formula; space group; system; functional; remark; result; experiment
LiNbO3-type MgTiO3; #161; -; DFT (r2SCAN); -; heat of formation -3.3 eV/atom; MgTiO3 (R-3): formation enthalpy -1571.1 kJ/mol (298 K)
monoclinic K2AgAuS2; #12; -; hybrid DFT (HSE06); -; "a 8.117 Å; unit-cell parameter b 6.425 Å; cell parameter along the c axis 6.459 Å; ρ 4.410 g/cm³; average nearest-neighbor distance 2.648 Å; cell angle beta (conventional cell) 91.45 deg"; -
hexagonal MnPt3; #194; (0001) surface, 6.7 Å thick layer; DFT (r2SCAN); -; E_vac − E_F 5.2 eV; -
Ru4Pt; P63/mmc; Au substituting for Pt, 25% Au; HSE12s; -; mean density of states in a window of roughly ±0.4 eV centred on E_F 0.738 states/eV per atom; -
Sc2ZrS3; P63/mmc; neutral Sc vacancy, 36-atom cell; DFT (r2SCAN); -; mean density of states in a window of roughly ±0.4 eV centred on E_F 0.434 states/eV per atom; -
hexagonal ordered Zr0.5Ti0.5B2; #191; (11-20) surface, 9.3 Å thick layer; BLYP; -; E_vac − E_F 3.9 eV; -
trigonal VCo2NiSi5; #156; (11-20) surface, 5.6 Å thick layer; BEEF-vdW; doubtful: the cells may differ in a second way, such as a distortion that only some of them made, so their differences needn't come from the stated change; mean density of states in a window of roughly ±0.2 eV centred on E_F 0.663 states/eV per atom; -
MgY4In3; -; (100) film, about 10 Å thick ({110} on the underlying cubic axes), with Ga for the outermost In; hybrid DFT (HSE06); -; mean density of states in a window of roughly ±0.2 eV centred on E_F 0.577 states/eV per atom; -